First-principles data

orthorhombic PtAgNiAl (Pmmm)
functional: PET-OMat-S (machine-learned potential)
Hill shear modulus: 61.81 GPa
Young's modulus E in the Hill approximation: 164.3 GPa
Poisson's ratio (Hill): 0.329
longitudinal acoustic velocity (polycrystalline average): 4.638 km s⁻¹
isotropic aggregate V_S: 2.343 km s⁻¹
θ_D^el: 322.0 K

hexagonal Cs3Cl2Br (P-6m2)
functional: PET-MAD-S 1.6 (machine-learned potential)
Hill shear modulus: 5.58 GPa
Young's modulus E in the Hill approximation: 14.73 GPa
elastic stiffness coefficient c11: 17.44 GPa
elastic stiffness coefficient c12: 10.94 GPa
elastic stiffness coefficient c13: 10.14 GPa
elastic stiffness coefficient c33: 27.26 GPa

monoclinic In3AlGa2S3Se3 (Cm)
functional: PET-MAD-S 1.6+D3(BJ) (machine-learned potential)
Hill shear modulus: 19.11 GPa
Young's modulus E in the Hill approximation: 48.06 GPa
Poisson's ratio (Hill): 0.258

CsCl-type PdMg (Pm-3m)
functional: SevenNet-l3i5 (machine-learned potential)
Hill shear modulus: 12.24 GPa
Young's modulus E in the Hill approximation: 35.25 GPa
elastic stiffness coefficient c11: 98.56 GPa
elastic stiffness coefficient c12: 96.83 GPa
elastic stiffness coefficient c44: 36.75 GPa
Poisson's ratio (Hill): 0.440